First-principles data

DFT (r2SCAN) run on AlTi2C (#194), vacancy-mediated migration of potassium, Al-site substitutional–vacancy pair, vacancy also on the Al site (remark: not checked against measurements; a structure wasn't relaxed in its final electronic state) finished: solute-vacancy binding energy (positive if they attract) = 0.36 eV
transition-state theory on r²SCAN+rVV10 run on hydroxylated α-cristobalite SiO2(101) with 4.9 single silanols per nm², reaction O-ZnCl* + H → O-Zn* + HCl (ligand's removal by a hydrogen atom; following O-H* + ZnCl2 → O-ZnCl* + HCl; the grafted Zn is bonded to one O and one OH of the surface), in-plane supercell area 1.63 nm² (remark: not checked against measurements) finished: log10 of the rate of crossing the barrier in s⁻¹ (from the gas at 1 Torr, per free site, 100 °C) = -0.2, log10 of the rate of crossing the barrier in s⁻¹ (from the gas at 1 Torr, per free site, 200 °C) = 1.0, log10 of the rate of crossing the barrier in s⁻¹ (from the gas at 1 Torr, per free site, 300 °C) = 1.8, log10 of the rate of crossing the barrier in s⁻¹ (from the gas at 1 Torr, per free site, 400 °C) = 2.4